Computed values

| compound | space group | system | theory | remark | ⁶⁹Ga isotropic hyperfine coupling [MHz] | b(⁶⁹Ga) (axial hf term, A∥ = a + 2b) [MHz] |
|---|---|---|---|---|---|---|
| wurtzite GaN | P6_3mc | nitrogen interstitial complexed with a hydrogen interstitial defect, charge +1, spin 1/2, about C1 symmetry, nucleus: Ga with 4 N at 1.90 to 1.94 Å, 1.92 Å from the atom with the most spin | HSE06 hybrid DFT | the isotropic part lacks core polarization | -60.9 | -1.79 |
| beta-Ga2O3 | C2/m | substitutional nitrogen on the oxygen site complexed with substitutional nitrogen on the oxygen site, charge +1, spin 1/2, on the O site with 3 Ga at a mean 1.87 Å and the O site with 3 Ga at a mean 1.87 Å, about C2h symmetry, nucleus: Ga with 6 O at 1.93 to 2.08 Å, 3.74 Å from the atom with the most spin, mean of 4 alike | PBEsol on HSE06 geometries | this charge is never the stable one; the isotropic part lacks core polarization | -4.60 | 0.45 |
| InGaZnO4 | P2/m | missing indium atom complexed with gallium on the zinc site, Ga and Zn ordered in rows, charge -1, spin 1/2, on the In site with 6 O at a mean 2.19 Å, about Cs symmetry, nucleus: Ga with 4 O at 1.81 to 1.90 Å, part of the defect, 5.72 Å from the atom with the most spin | DD-PBE0 on HSE06 geometries | the isotropic part lacks core polarization | -0.05 | 0.09 |